Simulation summary

Formula & Case & Theory & Remark & gas-phase electronic energy component of the Gibbs free energy of activation at 25 °C [kJ mol⁻¹] & Solvation contribution to the Gibbs free energy of activation (implicit solvent, 25 °C) [kJ mol⁻¹] & ZPE part of the Gibbs barrier (25 °C) [kJ mol⁻¹] & Thermal enthalpy contribution to the Gibbs free energy of activation at 25 °C [kJ mol⁻¹] & ΔG‡ − ΔH‡ at 25 °C (entropic term, −TΔS‡) [kJ mol⁻¹] \\
\hline
Si–O bond cleavage in Si(CH$_3$)$_3$-OSi(OH)$_3$ (silylated oxide or low-k film cluster model) by NH$_2$O⁻ in aqueous solution & with 3 extra explicit water molecules and 1 M etchant, via an associative route & ωB97M-V/SMD//B3LYP-D4 & this method missed its lab check & 113.4 & -10.4 & -9.8 & 2.1 & -4.5 \\
Ge-H scission by HF (aq., GeH(SiH$_3$)(OH)-H cluster for SiGe) & with 3 extra explicit water molecules and 1 M etchant, via an associative route & ωB97M-V/SMD//B3LYP-D4 & this method missed its lab check; ωB97M-V's barriers for Ge and SiGe are far above those from measured etch rates & 121.1 & -37.5 & -4.4 & -0.1 & 49.1 \\
the aqueous cleavage of the Ga-O bond of Ga(OH)2(H2O)-OSi(OH)3 (a cluster model of a silicate of Ga) by HCl & 3 further explicit waters, etchant at 1 mol/L, its parts already together, a path on which the metal first binds the new group & ωB97M-V/SMD//B3LYP-D4 & this method missed its lab check; the metal has fewer neighbors than in many solids, so may react far more easily than its film; the metal may hold too few waters; ωB97M-V's barriers on metals are below measured ones; forms with a further bridge, which can be much lower, were left out & 56.6 & -16.1 & -8.1 & 0.5 & -2.7 \\
Si-O scission by HF$_2$⁻ (aqueous, HSQ cluster model SiH$_3$-OSiH$_3$) & with 3 extra explicit water molecules and 1 M etchant, via an associative route & ωB97M-V/SMD//B3LYP-D4 & this method missed its lab check & -29.2 & 36.2 & 5.3 & -0.1 & 48.3 \\
aqueous Al-O scission with H$_3$PO$_4$ as the etching species (AlF$_2$(H$_2$O)-OAl(OH)$_2$(H$_2$O) cluster for Al$_2$O$_3$) & 3 additional explicit waters, etchant concentration 1 mol/L, via initial coordination of the entering group to the metal & ωB97M-V/SMD//B3LYP-D4 & this method missed its lab check; the metal has fewer neighbors than in many solids, so may react far more easily than its film; the metal may hold too few waters; ωB97M-V's barriers on metals are below measured ones; forms with a further bridge, which can be much lower, were left out & 22.3 & 16.1 & -3.7 & -1.7 & 2.4 \\
breaking of the silicon-silicon bond in Si(OH)$_3$-SiH$_3$ (a molecular model of silicon) by HF under aqueous conditions & with 4 extra explicit water molecules and 1 M etchant, via an associative route & ωB97M-V/SMD//B3LYP-D4 & this method missed its lab check & 21.5 & -13.6 & 6.8 & 0.2 & 51.1 \\
reaction of the OH⁻ anion with GaCl$_2$(H$_2$O)–AsH$_2$ (model compound for GaAs) that cleaves the Ga–As linkage in water & 1 M etchant, +3 explicit H2O, hydrolytic cleavage & ωB97M-V/SMD//B3LYP-D4 & this method missed its lab check; the metal has fewer neighbors than in many solids, so may react far more easily than its film; the metal may hold too few waters; ωB97M-V's barriers on metals are below measured ones & 132.2 & -24.4 & -2.2 & -2.7 & 4.6 \\
the aqueous cleavage of the Zr-O bond of Zr(OH)3-OZr(OH)3 (a cluster model of ZrO2) by water & 3 further explicit waters, in pure water, hydrolysis & ωB97M-V/SMD//B3LYP-D4 & this method missed its lab check; the metal has fewer neighbors than in many solids, so may react far more easily than its film; the metal may hold too few waters; ωB97M-V's barriers on metals are below measured ones; forms with a further bridge, which can be much lower, were left out & 16.6 & 32.5 & 2.0 & -4.4 & 7.8 \\
the aqueous cleavage of the Al-Sb bond of Al(OH)2(H2O)-SbH2 (a cluster model of AlSb) by H3PO4 & 3 further explicit waters, etchant at 1 mol/L, a path on which the metal first binds the new group & ωB97M-V/SMD//B3LYP-D4 & this method missed its lab check; the metal has fewer neighbors than in many solids, so may react far more easily than its film; the metal may hold too few waters; ωB97M-V's barriers on metals are below measured ones & 36.3 & 5.5 & -7.2 & -1.4 & 1.7 \\
aqueous Si-N scission with H$_3$PO$_4$ as the etching species (Si(CH$_3$)$_2$(NH$_2$)-NHSiH$_3$ cluster for SiCN) & with 3 extra explicit water molecules and 1 M etchant, via an associative route & ωB97M-V/SMD//B3LYP-D4 & this method missed its lab check; ωB97M-V's Si-N barriers are far below those from measured etch rates & 103.1 & -82.2 & 3.7 & -3.1 & 6.7 \\
aqueous cleavage of the Si-O bond of SiH-O at a corner of the cage Si4O6, whose other corners bear H (a cluster model of hydrogen silsesquioxane) by water & neat H₂O, associative path, 3 added explicit H₂O & ωB97M-V/SMD//B3LYP-D4 & this method missed its lab check & 47.3 & -44.0 & 4.4 & -0.8 & 46.0 \\
attack by OH⁻(aq) on the SiON model cluster Si(NHSiH$_3$)(OSiH$_3$)(OH)-OSiH$_3$ with rupture of the Si–O bond & with 3 extra explicit water molecules and 1 M etchant, via an associative route & ωB97M-V/SMD//B3LYP-D4 & this method missed its lab check & 14.4 & 26.3 & -2.1 & -3.7 & 10.5 \\